{"formula": "hexagonal Ga2P2Sr", "sg": "P63/mmc", "xc": "HSE", "computed band gap [eV]": 0.64}